Computed values

| Formula | System | Theory | Remark | Result |
|---|---|---|---|---|
| Sn(NMe2)4 adsorbed on hydroxylated monoclinic HfO2(-111), with 2.3 terminal OH, 2.3 bridging OH and 2.3 H2O per nm² | coverage 0.76 per nm², intact | r2SCAN+rVV10 | at best metastable, as a reacted form is lower in r2SCAN+rVV10; a bond of the surface opens | deformation energy of the substrate 1.19 eV; adsorbate deformation energy 1.61 eV; E_int between the deformed adsorbate and surface -4.40 eV; non-local van der Waals contribution to the adsorption energy -1.21 eV |
| SiH3 on an otherwise clean Ru(0001) surface | molecular adsorption, coverage 0.99 nm⁻² | r2SCAN+rVV10 | at best metastable, as a reacted form is lower in r2SCAN+rVV10 | deformation energy of the substrate 0.22 eV; adsorbate deformation energy 1.47 eV; E_int between the deformed adsorbate and surface -5.44 eV; non-local van der Waals contribution to the adsorption energy -0.30 eV; zero-point vibrational energy difference upon adsorption -0.07 eV; highest normal-mode wavenumber of the adsorbate in the harmonic approximation 1557 cm-1 |
| GeH4 on the clean bixbyite In2O3(111) surface | molecular adsorption, coverage 0.56 nm⁻² | r2SCAN+rVV10 | at best metastable, as a reacted form is lower in r2SCAN+rVV10 | deformation energy of the substrate 0.01 eV; adsorbate deformation energy 0.00 eV; E_int between the deformed adsorbate and surface -0.48 eV; non-local van der Waals contribution to the adsorption energy -0.21 eV; zero-point vibrational energy difference upon adsorption 0.03 eV; highest normal-mode wavenumber of the adsorbate in the harmonic approximation 2193 cm-1 |
| benzaldehyde adsorbed on dried amorphous SiO2, with strained, exposed Si and 1.4 free OH per nm² | molecular adsorption, coverage 0.69 nm⁻² | r2SCAN+rVV10 | one small patch, and a learned potential made the glass; the surface is metastable, as it has a lower form; at best metastable, as a reacted form is lower in r2SCAN+rVV10 | deformation energy of the substrate 1.06 eV; adsorbate deformation energy 0.16 eV; E_int between the deformed adsorbate and surface -2.70 eV; non-local van der Waals contribution to the adsorption energy -0.40 eV |